{"formula": "platinum", "case": "migration of the carbon interstitial, path: the lowest for long-range travel", "xc": "PBEsol", "remark": "this method missed its lab check", "activation volume for migration (positive when the barrier increases with pressure) [Å^3]": 0.1, "strain derivative of the migration barrier for biaxial strain in the (111) plane (tensile positive), minimum over orientations [meV/%]": -165, "rate of change of the diffusion barrier with equibiaxial tensile strain in the (111) plane, highest value over orientations [meV/%]": 54, "strain derivative of the migration barrier for uniaxial stress along [100] (tensile strain positive) [meV/%]": 0}
{"formula": "polar orthorhombic (Pca21) ZrO2 with Ce on 6.25% of the cation sites, with the dopants filling adjacent cation planes in turn, normal to the polar phase's b axis", "case": "stress-free, Zr30Ce2O64 cell", "xc": "HSE06 on r²SCAN+rVV10 geometries", "remark": "not checked against measurements", "calculated energy band gap (counting any defect levels) [eV]": 4.00}
{"formula": "HfO2 with an amorphous structure", "case": "one Kr atom, diffusion bottleneck of a single cell, in an Hf6O6 ring, centered 0.78 Å from the closest atom of the guest-free glass, closest contact d(Kr–O) = 2.44 Å", "xc": "r²SCAN+rVV10", "remark": "a learned potential made the glass; bonds of the glass change; a lower path may be missing", "hop distance over the barrier [Å]": 3.1, "maximum net displacement of a glass atom in the jump over the barrier [Å]": 1.8, "single-hop migration barrier from the shallower site (coarser settings) [eV]": 0.59, "diffusion barrier of that individual hop from its more stable site, with coarser settings [eV]": 2.75}
{"formula": "bare W(110)", "case": "H2O adsorbed on a full inhibitor layer of 3-hexyne (bound by hexyne → C6H9* + ½ H2; 3.4 per nm²), 1.48 nm² cell", "xc": "rev-vdW-DF2//r²SCAN+rVV10", "remark": "r2SCAN+rVV10 missed its lab check on layers' densities and losses", "molecular E_ads, negative for exothermic adsorption [eV]": -0.28}
{"formula": "an O vacancy with added 2 F near the interface of amorphous HfO2 on amorphous InGaZnO4", "case": "6.3 Å into the amorphous InGaZnO4 from interface 1", "xc": "HISS", "remark": "one site in one model; includes a wider rearrangement of the stack; not checked against measurements", "binding energy against dissociation into 2 free F atoms (positive = bound), with charge 0 conserved [eV]": 8.99, "energy released on binding 2 free F atoms, for EF = E_CBM of amorphous InGaZnO4 [eV]": 8.99}
{"formula": "an O vacancy in amorphous In-Ga-Zn oxide (In:Ga:Zn = 1:4:1)", "case": "174-atom sample no. 6", "xc": "DD-PBE0 + transition-state theory with r²SCAN prefactors", "remark": "a learned potential made the glass; not checked against measurements; the highest saddle's energy is only estimated", "Arrhenius activation energy of the defect diffusivity (q = +2, 100–400 °C) [eV]": 1.73, "log10 of the diffusion prefactor in cm²/s (charge +2, 100 to 400 °C)": -1.6}
{"formula": "Langmuir–Hinshelwood step Al(CH3)3F* + MoF5* → Al(CH3)2F* + Mo(CH3)F5* on Mo(110)", "xc": "harmonic transition-state theory on rev-vdW-DF2", "remark": "this method missed its lab check on barriers; the barrier may be far too high, as the path may not begin at the reactant's lowest pose; only an estimate, as no saddle converged; a reactant or product has no intact minimum", "log₁₀(k1/s⁻¹), forward step, per site with θ = 1 for each adsorbed reactant, T = 200 °C": -5.1, "log₁₀(k1/s⁻¹), forward step, per site with θ = 1 for each adsorbed reactant, T = 300 °C": -2.1, "log₁₀(k1/s⁻¹), forward step, per site with θ = 1 for each adsorbed reactant, T = 400 °C": -0.1}
{"formula": "Si4O5N2 with an amorphous structure", "case": "one NH3 molecule, lowest-energy interstitial site of one cell, centre 2.4 Å from the nearest pristine host atom, shortest contact with the host N···Si 2.04 Å", "xc": "r²SCAN+rVV10", "remark": "not checked against measurements; a learned potential made the glass", "solution energy (relative to the free gas, negative if bound) [eV]": -0.86, "ZPE correction to the solution energy [eV]": 0.16}
{"formula": "the gas-phase reaction Rh(allyl)(CO)3 → Rh(allyl)(CO)2 + CO", "xc": "PBE0-D3(BJ)", "remark": "not checked against measurements", "BDE_298 [kJ mol⁻¹]": 49.2, "reaction entropy at 298 K and 1 bar [J/(mol K)]": 146}
{"formula": "an O vacancy with added H near the interface of amorphous Al2O3 on amorphous InGaZnO4", "case": "6.6 Å into the amorphous InGaZnO4 from interface 2", "xc": "r2SCAN", "remark": "one site in one model; a metastable level in HSE06; the glass itself may hold the carrier; the passivant doesn't stay bonded at the defect; includes a wider rearrangement of the stack; the same calculation in HSE06 missed its lab check", "+2/+1 trap level above the valence band edge of amorphous InGaZnO4 [eV]": 0.78}
{"formula": "Nb7BaO9", "sg": "#123", "case": "geometry optimized at the r²SCAN level", "xc": "r²SCAN + Boltzmann transport with a constant mean free path", "remark": "not checked against measurements", "three-axis average of the transverse orbital MR at a field-mean free path product of 100 T nm [%]": 2.0, "three-axis average of the transverse orbital MR at a field-mean free path product of 1000 T nm [%]": 68, "orbital Δρ∥/ρ0 averaged over three axes at Bℓ = 100 T·nm [%]": 0.94, "orbital Δρ∥/ρ0 averaged over three axes at Bℓ = 1000 T·nm [%]": 12}
{"formula": "a-In-Ga-O (cation ratio In:Ga = 1:1)", "case": "In atom (with a share of the trapped electrons; neighbours O at 2.12, 2.31, 2.34, 2.37 and 2.48 Å; nearest metal In at 2.98 Å; 1.89 Å from the defect) at an O vacancy (charge 0; the missing O was bonded to 3 In; nearest metals In at 1.7 Å, In at 1.9 Å, In at 2.6 Å, Ga at 3.4 Å and Ga at 3.5 Å)", "xc": "r2SCAN", "remark": "such values missed their lab check, which had only other elements; a learned potential made the glass", "¹¹⁵In NQCC (C_Q) [MHz]": -267, "asymmetry ηQ of the quadrupole coupling tensor": 0.23}
{"formula": "monolayer SnSe (SnS type)", "case": "at +2% biaxial strain, in a form with the polar displacement turned along the zigzag axis, on the polar form's lattice", "xc": "r2SCAN", "remark": "not checked against measurements", "relative energy (polar phase set to zero) [meV per 4-atom cell]": 185.97}
{"formula": "the gas-phase dissociative ionization e⁻ + GaH2(OEt) → GaH(OEt) + H⁺ + 2 e⁻", "xc": "ωB97M-V//ωB97X-D3(BJ)", "remark": "not checked against measurements", "thermodynamic threshold (T = 0 K) [eV]": 16.81}
{"formula": "a 5-layer stack of BN in Ab Bc Ab Bc Ca stacking", "case": "sites lettered from the bottom, anions in capitals", "xc": "rev-vdW-DF2 with spin-orbit coupling", "remark": "not checked against measurements", "calculated energy band gap [eV]": 4.18}
{"formula": "reaction Ru(dmbd)(CO)3(g) → Ru(s) + 5 C(s) + 3/2 CO2(g) + 5/2 CH4(g)", "case": "dmbd: 2,3-dimethylbutadiene", "xc": "optB88-vdW//rev-vdW-DF2", "remark": "this method missed its lab check, putting depositions too far uphill", "electronic energy change of the reaction, ΔE [eV]": -3.24, "reaction free energy at 200 °C with each gas at 1 bar [eV]": -4.90, "reaction free energy at 300 °C with each gas at 1 bar [eV]": -5.21, "reaction free energy at 400 °C with each gas at 1 bar [eV]": -5.51}
{"formula": "Sc20Al80 as a non-crystalline solid", "case": "formed by rapid cooling of the melt", "xc": "PBEsol", "remark": "a learned potential made the glass", "typical distance from each Sc atom to its closest Sc neighbor [Å]": 3.34, "characteristic distance from Sc to its nearest Al neighbour [Å]": 2.84, "typical distance from each Al atom to its closest Al neighbor [Å]": 2.64}
{"formula": "glassy InGaZnO4", "case": "In atom (with a share of the trapped electrons; neighbours O at 2.06, 2.22, 2.23, 2.29 and 2.53 Å; nearest metal In at 2.82 Å; 2.01 Å from the defect) at an O vacancy (charge 0; the missing O was bonded to 3 In and 1 Ga; nearest metals In at 1.9 Å, In at 2.0 Å, In at 2.5 Å, Ga at 2.5 Å and Ga at 2.9 Å)", "xc": "LAK on r²SCAN geometries", "remark": "such values missed their lab check, which had only other elements; a learned potential made the glass", "¹¹⁵In NQCC (C_Q) [MHz]": 160, "asymmetry ηQ of the quadrupole coupling tensor": 0.80}
{"formula": "unsupported (0001) slab of corundum-type α-Al2O3 (space group R-3c) containing 8 cation layers", "case": "4.8 × 4.8 × 13.0 Å cell setting, -2% equibiaxial strain, adsorbate-free", "xc": "r²SCAN on r²SCAN+rVV10 geometries", "remark": "not checked against measurements", "surface energy σ (mean of both faces, relative to the equally strained crystal) [J/m2]": 2.19, "energy relative to the bulk α (corundum, R-3c) phase without strain [meV per cation]": 357.9, "energy of the equally strained crystal that it was cut from relative to the bulk α (corundum, R-3c) phase without strain [meV per cation]": 38.0, "magnitude of the vacuum potential step across the slab [eV]": 0.00}
{"formula": "the C54 TiSi2(001) / one sheet of graphene / C54 TiSi2(001) junction", "case": "listed from the bottom up, matched at 1:4:1 surface cells, strained by up to 1.8%, each crystal's close-packed rows turned from the last one's by 29° then 29°, with a the shortest axis and c the longest, taking the sheet's zigzag rows", "xc": "r²SCAN+rVV10", "remark": "the same calculation in r2SCAN missed its lab check; an idealized interface; it has moments that may be an artifact", "work of adhesion (between the graphene and the upper TiSi2) [J/m²]": 0.49}
{"formula": "amorphous In-Zn oxide (In:Zn = 1:5)", "case": "Zn atom (bonded to 4 O; 3.19 Å from the defect) at an O vacancy (charge 0; the missing O was bonded to 3 In; nearest metals In at 1.8 Å, In at 1.9 Å, In at 2.3 Å, Zn at 3.1 Å and Zn at 3.2 Å)", "xc": "r2SCAN", "remark": "such values missed their lab check; a learned potential made the glass; the sign means little, as η is near 1", "C_Q(⁶⁷Zn) [MHz]": -18.6, "asymmetry ηQ of the quadrupole coupling tensor": 0.97}
{"formula": "beta-silicon nitride", "sg": "#176", "case": "silicon self-interstitial (Si_i), total magnetic moment 1 μB for q = -3 and 0 μB for q = -4, metastable configuration at q = -3", "xc": "DD-r²SCAN + one-dimensional multiphonon theory with HSE06 coupling", "remark": "an unsure charge correction; the repulsion is overstated; such values missed their lab check badly, and real capture can be far faster", "direct NMP electron capture cross section, 300 K, charge state -3 [cm²]": 8.7e-23}
{"formula": "asymmetric 40.5° grain boundary (5 -14 3)/(-5 -13 6) (Σ23) in CsCl-type IrAl", "xc": "PBEsol + SOC + Landauer transport", "remark": "the same calculation in r2SCAN missed its lab check on pure metals' clean boundaries; a form of nearly equal energy has another resistance; may not be converged", "areal resistance [fΩ m²]": 8.01, "average probability of electron reflection [%]": 71.2, "Landauer conductance per unit cross-sectional area [×10¹⁵ S/m²]": 0.08884}
{"formula": "neutral Se atom interacting with a neutral Rb atom in vacuum", "case": "lowest electronic state found, relative to the separated-atom limit", "xc": "scalar-relativistic MP2", "remark": "not checked against measurements", "energy relative to the separated atoms at R = 0.35 Å [eV]": 5465.6, "energy relative to the separated atoms at R = 0.4 Å [eV]": 3803.7, "energy relative to the separated atoms at R = 0.45 Å [eV]": 2716.4, "energy relative to the separated atoms at R = 0.5 Å [eV]": 2010.7, "energy relative to the separated atoms at R = 0.6 Å [eV]": 1118.2, "energy relative to the separated atoms at R = 0.7 Å [eV]": 631.7}